Simulation summary

According to r²SCAN+rVV10, a Hf atom (in C2H11AlHfN3; bonded to 3 N, and to 4 N of the surface) of the adsorbed product of the step Hf-N-H* + AlMe3 → Hf-N-AlMe2* + CH4 (earlier: HfCl4 binds at N-H and loses Cl as HCl, then NH3 replaces the grafted group's Cl with NH2, releasing HCl (three times)) on β-Si3N4(0001) with 6.0 NH2 and 6.0 NH per nm² (coverage 0.67 per nm²) (remark: the product may have lower forms) has a shortest bond length Hf-N of 1.98 Å, a longest bond length Hf-N of 2.31 Å, a shortest bond length Hf-N (to the surface) of 2.19 Å, a longest bond length Hf-N (to the surface) of 2.66 Å and a height above the adsorbate-free surface's top heavy atom of 0.7 Å. According to r²SCAN+rVV10, a Hf atom (bonded to 4 N, and to 2 O of the surface) of intact adsorbed Hf(NMe2)4 on monoclinic HfO2(-111) hydroxylated to 2.3 bridged and 2.3 terminal OH groups/nm² (coverage 0.76 per nm²) (remark: at best metastable, as a reacted form is lower) has a shortest bond length Hf-N of 2.06 Å, a longest bond length Hf-N of 2.33 Å, a shortest bond length Hf-O (to the surface) of 2.14 Å, a longest bond length Hf-O (to the surface) of 2.25 Å and a height above the adsorbate-free surface's top heavy atom of 1.1 Å. According to r²SCAN+rVV10, a Hf atom (in C6H21HfN3O4Ta; bonded to 3 N and O) of the adsorbed product of the step Ta-O-H* + Hf(NMe2)4 → Ta-O-Hf(NMe2)3* + HNMe2 (earlier: TaCl5 binds at O-H and loses Cl as HCl, then H2O replaces the grafted group's Cl with OH, releasing HCl (four times)) on (101) surface of α-cristobalite SiO2 with a single-silanol density of 4.9 nm⁻² (coverage 0.61 per nm²) (remark: the product may have lower forms) has a shortest bond length Hf-N of 2.00 Å, a longest bond length Hf-N of 2.01 Å, a bond length Hf-O of 2.02 Å and a height above the adsorbate-free surface's top heavy atom of 3.3 Å.